Calculated properties

At the r2SCAN+rVV10 + harmonic transition-state theory on rescaled rev-vdW-DF2 geometries and vibrations level, near-surface diffusion of F away from the bulk in Co/Si-terminated CoSi2(110) (1.2 F atoms/nm², from its most stable site up to 2.15 Å deep to that on the surface) (remark: not checked against measurements) shows a log10 of the rate constant in s⁻¹ (200 °C) of 10.3, a log10 of the rate constant in s⁻¹ (300 °C) of 10.7 and a log10 of the rate constant in s⁻¹ (400 °C) of 11.0.